DFT results

| compound | symmetry | system | functional | remark | result | experimental value |
|---|---|---|---|---|---|---|
| rhombohedral Pd4SrO8 | R-3m, #166 | biaxially strained by +3% in the (0001) plane | AM05 | - | strain energy per atom 16.94 meV/atom; half-trace of the in-plane stress tensor (compression negative) 5.823 GPa | - |
| orthorhombic CoIr2Mo | Cmcm, #63 | +1.5% biaxial (001) strain at constant perpendicular cell length | r2SCAN | - | mean NN distance 2.633 Å; min. Co–1NN distance 2.629 Å; longest Co bond length in the first coordination shell 2.747 Å | - |
| rhombohedral Fe9Hf2Sc | R-3m, #166 | -3% uniaxial strain parallel to [0001] | r2SCAN | - | net magnetic moment μ 1.47 Bohr magnetons per atom | - |
| rhombohedral Y2SiSe | R-3m, #166 | - | r2SCAN | - | formation energy from the elements -1.53 eV per atom | - |
| tetragonal ordered CuS0.75Se0.25 | P-4m2, #115 | - | MACE-MPA-0 (machine-learned potential) | without LO-TO splitting | ω_max(Γ) 276 cm-1 | - |
| γ-AlTi | P4/mmm, #123 | - | r2SCAN | - | lowest q = 0 optical phonon frequency ν_opt (minus sign if imaginary) 278.9 cm-1 | - |
| Ba2Ag4Sn3As | P-4m2 | - | vdW-DF-cx | - | near-Fermi-level density of states (DOS, window half-width ≈ 0.2 eV) 0.451 states/eV per atom | - |
| wurtzite LiBr | - | - | LDA | - | static relative permittivity 4.6 | LiBr (Fm-3m): static permittivity 13.2 (table mostly at 300 K) |
| monoclinic TaRuO4 | P2/c, #13 | - | PBEsol | - | net magnetic moment μ 0.16 Bohr magnetons per atom | - |
| cubic Cu2Pd6B | Fm-3m, #225 | - | LDA | - | near-Fermi-level density of states (DOS, window half-width ≈ 0.2 eV) 0.661 states/eV per atom | - |
| MgZn5STe3Se2 | Pm | - | r2SCAN | - | effective mass of electrons 0.15 m0 | - |
| orthorhombic InPd4Sn | Cmmm, #65 | - | HSE06 | - | atomic volume 16.6 Å³ per atom | - |
| tetragonal CuAu2Sb | P4/mmm, #123 | - | PET-MAD-S 1.6 (machine-learned potential) | - | B_0 108 GPa | - |
| hexagonal GaMgB4 | P6/mmm, #191 | - | r2SCAN | - | calculated density 4.091 g/cm³; mean NN distance 2.002 Å; a-axis lattice constant 3.069 Å; unit cell dimension c 6.832 Å; average nearest-neighbor distance at the 12-coordinate Ga site 2.432 Å | - |
| C8H10N14O4 | P-1 | -2% biaxial strain in the (001) plane | HSE06+D3 | - | longest H bond length in the first coordination shell 1.085 Å | - |
| orthorhombic PtWGe | Pnma, #62 | - | r²SCAN+SOC | - | near-Fermi-level density of states (DOS, window half-width ≈ 0.4 eV) 0.563 states/eV per atom | - |
| tetragonal Ru2LaSrGe2 | P4mm, #99 | - | optB88-vdW | - | near-Fermi-level density of states (DOS, window half-width ≈ 0.2 eV) 0.735 states/eV per atom | - |
| trigonal PtMgF6 | P-31c, #163 | - | SevenNet-0 (machine-learned potential) | - | lowest q = 0 optical phonon frequency ν_opt (minus sign if imaginary) 70.83 cm-1 | - |
| orthorhombic GaZr5HfSb2 | Amm2, #38 | biaxially strained by -2% in the (001) plane | PBEsol | - | atomic volume 20.7 Å³ per atom | - |
| monoclinic MnScH5 | C2/c, #15 | - | PBEsol | - | average nearest-neighbor distance at the 2-coordinate H site 1.735 Å | - |
| trigonal HgSe | P3_221, #154 | +2.4% uniaxial strain parallel to [1-100] | LDA | - | direction-averaged hole mass m_h (harmonic mean) 1.111 m0 | unstrained HgSe (zinc blende, F-43m): hole mass 0.78 m_e |
| hexagonal AlCr2Hf2C3 | P6_3/mmc, #194 | - | PBEsol+DMFT | - | highest long-lived on-site d-electron moment in the paramagnetic (PM) phase 1.104 μB; max. d-shell μ_inst 2.196 μB; effective mass enhancement 2.197 | - |
| triclinic NiAlMo8Ti2 | P-1, #2 | - | r2SCAN | - | atomic volume 15.2 Å³ per atom | - |
| orthorhombic Ga4NP2As | Pmm2, #25 | - | r²SCAN+SOC | - | atomic volume 18.3 Å³ per atom | - |
| monoclinic HgLi2SiSSe3 | Cm, #8 | - | PBEsol | - | median optical transition energy E_med 4.980 eV | - |
| tetragonal K4OBr2 | I4/mmm, #139 | +1% uniaxial strain parallel to [110] | PBEsol | - | effective mass of electrons 0.38 m0 | - |
| tetragonal PbHgS2 | P-4m2, #115 | - | HSE06 | - | formation energy from the elements -0.27 eV per atom | - |
| C6H8N8O8 | C2/m | at 6 GPa | LDA | - | effective mass of electrons 1.24 m0 | - |
| orthorhombic NiCoPdV | Pmmm, #47 | - | MACE-MPA-0 (machine-learned potential) | without LO-TO splitting | ω_max(Γ) 252 cm-1 | - |
| monoclinic AlInBAs3 | Pm, #6 | ordered Pm structure with 56% unlike-atom pairs | PBEsol | - | computed bandgap energy 0.00 eV | - |
| orthorhombic NiCrW | Imma, #74 | biaxially strained by +2% in the (010) plane | LDA (VWN) | - | near-Fermi-level density of states (DOS, window half-width ≈ 0.2 eV) 1.153 states/eV per atom | - |
| orthorhombic Mo5Ti3 | Pbam, #55 | - | r2SCAN | - | calculated density 8.150 g/cm³; mean NN distance 2.667 Å; a-axis lattice constant 5.346 Å; b-axis lattice constant 10.50 Å; unit cell dimension c 4.523 Å; shortest distance between molybdenum and a neighbouring atom 2.650 Å | - |